Calculated properties

With r2SCAN, we obtain for an oxygen atom occupying a fluorine lattice site in cubic calcium fluoride (total spin moment of 0 μB in the +1 charge state and 1 μB in the 0 charge state) (remark: this method missed its lab check) an ε(+1/0) − Ev of 0.96 eV and a donor ionization energy (+1/0) of 7.07 eV.
With r²SCAN with semicore states, we obtain for an O atom (bonded to 5 Zn at 1.98 to 2.20 Å) in a-Ga-Zn-O (cation ratio Ga:Zn = 1:5) (quenched structure 7, no defects) (remark: such values missed their lab check; a learned potential made the glass) a ¹⁷O QCC (C_Q) of 2.21 MHz.
Calculations on a C atom (bonded to 3 C and Ru) of intact adsorbed Ru(EtCp)2 on clean Pd(111) surface (coverage = 0.95/nm2) with r²SCAN ΔSCF on r²SCAN+rVV10 geometries (remark: not checked against measurements; partly dissociated, with a bond stretched by over 18%) yield a core-level C 1s binding-energy shift (relative to C bonded to 3 C and Ru in gaseous Ru(EtCp)2, after adding the adsorbate-free surface's work function) of -0.05 eV, an initial-state part of the C 1s shift (relative to C bonded to 3 C and Ru in gaseous Ru(EtCp)2, after adding the adsorbate-free surface's work function) of 2.25 eV and a final-state (screening) part of the C 1s shift (relative to C bonded to 3 C and Ru in gaseous Ru(EtCp)2, after adding the adsorbate-free surface's work function) of -2.30 eV.
With HSE06 on r²SCAN+rVV10 geometries, we obtain for polar orthorhombic (Pca21) HfO2 with Al on 6.25% of the cation sites and Ta on 6.25% of the cation sites ((001) film at -2% biaxial strain, one quasi-random Hf28Al2Ta2O64 cell, uniform polarization reversal with oxygen crossing the cation planes, through Pbcm) a calculated band gap Eg (at the transition state) of 5.18 eV.
Calculations on the reaction H2* + Cl* → HCl* + H* on Si-terminated Mo3Si(110) precovered with 8.9 Cl per nm² (in-plane cell area 1.35 nm²) with optB88-vdW//rev-vdW-DF2 (remark: not checked against measurements; the layer rearranges into a higher form than its reference, and a lower one may exist) yield a reaction energy with each species adsorbed separately of -0.46 eV.
With r2SCAN, we obtain for Re at the Cu(111)/TaN(0001) coincidence interface with N-terminated WC-type TaN (A = 0.66 nm² per solute, coincidence lattice of 4:3 surface meshes, azimuthal rotation 30°, TaN strained by -0.6% and -0.6%) (remark: this method missed its lab check; an idealized interface, with no sites tried inside the TaN; the fracture surfaces are metastable) a Rice-Wang change in work of separation per solute atom, solute on the Cu fracture surface (negative if embrittling) of 1.04 eV and a change in work of separation per unit area (solute on the Cu fracture surface) of 0.25 J m-2.
Calculations on Rh(CH2CHCH2)(CO)2* → Rh(CO)2* + CH2CHCH2* on CO-precovered Rh(211) (7.5 CO/nm²) (in-plane cell area 1.07 nm²) with harmonic transition-state theory on RPBE//rev-vdW-DF2 (remark: the layer rearranges into a higher form than its reference, and a lower one may exist; may be too fast, as any rise to the separated fragments isn't counted; the reactant is unbound in this method, so this means little) yield a log10 of the rate constant of the forward reaction in s⁻¹ at 200 °C of 5.6, a log10 of the rate constant of the forward reaction in s⁻¹ at 300 °C of 6.9 and a log10 of the rate constant of the forward reaction in s⁻¹ at 400 °C of 7.8.
With r²SCAN on r²SCAN+rVV10 geometries, we obtain for a Si atom (bonded to 4 Cl, and to O of the surface) of intact adsorbed SiCl4 on surface-hydroxylated anatase TiO2(001) (4.7 OH_t/nm²) (coverage = 0.78/nm2) (remark: the real surface's full reconstruction is left out) a ground-state partial charge on Si from Bader analysis of 2.95 e, a net Bader charge of the core-ionized silicon atom, core-hole charge included of 2.45 e and a Bader electrons gained by the adsorbate upon core-hole creation (overestimates the charge transfer) of 0.32.
Calculations on zinc blende BeO (stress-free) with r2SCAN yield a unit-cell parameter a of 3.797 Å.
Calculations on an O vacancy near the interface of SiO2 on Si3N4 (model 2) (distance to interface 1 = 4.2 Å, in a-SiO2, Si coordination number 2) with HSE06 (remark: one site in one model; one charge is only metastable; this method missed its lab check; includes rebonding) yield an unrelaxed trap level (+1 → 0, initial-state geometry) above the valence band top of amorphous Si3N4 of 3.70 eV, a lattice relaxation energy following the vertical +1 → 0 transition of 5.96 eV and a mass-weighted distortion ΔQ (+1/0) of 11.5 amu^½ Å.
With r2SCAN, we obtain for one chlorine atom introduced into the amorphous Ru37Ta37N26 structure (averaged over cells, 50% occupancy of the most stable site in equilibrium with ideal Cl2 gas) (remark: not checked against measurements; a most stable site has a host atom moved to another place, and a lower one may have been missed; a site's energy may be too low, if the glass itself settled; a learned potential made the glass) a log₁₀ P (gas pressure P in bar) at 25 °C of 2.7, a log₁₀ P (gas pressure P in bar) at 100 °C of 4.0 and a log₁₀ P (gas pressure P in bar) at 400 °C of 6.1.
With HSE06 on r²SCAN geometries, we obtain for a Ga atom (bonded to 5 O; 3.61 Å from the defect) at interstitial H (charge -1; as H on metal; nearest metals Ga at 1.6 Å, Ga at 2.3 Å, Ga at 2.6 Å, Ga at 3.0 Å and Ga at 3.2 Å) in a-Ga-Zn-O (cation ratio Ga:Zn = 5:1) (remark: such values missed their lab check; a learned potential made the glass; usually not the lowest form at this charge) a ⁷¹Ga NMR quadrupolar coupling parameter C_Q of 15.0 MHz.
With r²SCAN ΔSCF on r²SCAN+rVV10 geometries, we obtain for an F atom (bonded to Ta, and to Ir of the surface; one of 2 alike) of intact adsorbed TaF5 on bare Ir(111) (coverage 0.98 per nm²) (remark: not checked against measurements) a ΔEB(F 1s) + Φ(adsorbate-free surface), relative to the average over 5 F bonded to Ta in gaseous TaF5 of -3.56 eV, an initial-state part of the F 1s shift (relative to F bonded to Ta in gaseous TaF5, a mean over 5 such atoms, after adding the adsorbate-free surface's work function) of -0.49 eV and a final-state (screening) part of the F 1s shift (relative to F bonded to Ta in gaseous TaF5, a mean over 5 such atoms, after adding the adsorbate-free surface's work function) of -3.07 eV.
With r²SCAN+rVV10//rev-vdW-DF2, we obtain for the reaction Zr(CH3CH(CH2)CH3)Br3* → ZrBr3* + CH3CH(CH2)CH3* on Al-terminated D023-ZrAl3(110) (remark: this method puts whole depositions too far uphill) a reaction energy with each species adsorbed separately of 0.43 eV.
Calculations on an N atom (bonded to 2 C and Si, and to La of the surface) of intact adsorbed SiMe3(NMe2) on bare hexagonal La2O3(0001) (coverage 0.83 per nm²) with PBEsol ΔSCF on r²SCAN+rVV10 geometries (remark: not checked against measurements; a little less sure, as it converged slowly) yield an EB(N 1s) − EB(N 1s of N bonded to 2 C and one Si in SiMe3(NMe2) gas) of -0.24 eV.
Calculations on an O atom (bonded to 2 Ga and 1 Zn; 3.17 Å from the defect) at an O vacancy with one H 3.5 Å away (charge -1; as H on metal; the missing O was bonded to 1 In and 2 Ga; the metals nearest to the vacant site are In at 1.5 Å, Ga at 1.7 Å, In at 2.6 Å, Ga at 2.9 Å and Ga at 3.2 Å) in amorphous 1:2:1 indium-gallium-zinc oxide with r2SCAN (remark: not checked against measurements; a learned potential made the glass; metals trap two of the electrons, and in HSE06 such forms are almost never as stable as charge +1; without the cell's charged background, about 0.2 eV higher per unit of positive charge; with the core hole its sign may differ) yield an initial-state O 1s core-level binding energy shift relative to the O average in the defect-free film of -0.56 eV and an initial-state O 1s core-level binding energy shift relative to the same atom in the defect-free structure of -0.39 eV.